Computed values

r2SCAN on HSE06 geometries gives a Hf substitutional in diamond (C) (charge +1, spin 1/2, about Cs symmetry, nucleus: C with 4 C at 1.51 to 1.55 Å, 2.19 Å from the atom with the most spin, mean of 2 alike) (remark: in a test radical the isotropic part was over 25% off the all-electron value) an A_iso(¹³C) of 6.84 MHz and a b(¹³C) (where A∥ = a + 2b) of 2.41 MHz.